DFT results

* GdCu2O4 (No. 15): r2SCAN shifted to the HSE06 gap RI at 589 nm (56° from the c axis) 3.19, principal refractive index at 589 nm (12° from a) 3.72, refractive index n_b at 589 nm 4.25
* ordered YRh2Sn0.5Ge1.5 (No. 115): DFT-r2SCAN atomic volume 18.2 Å3/atom
* Mg2Ni3In (No. 194): DFT-r2SCAN L* 78, a* (CIELAB colour) 5, b* value 7, C* 9
* Ba2Ga3Sn (No. 25): DFT-r2SCAN formation energy -0.64 eV atom⁻¹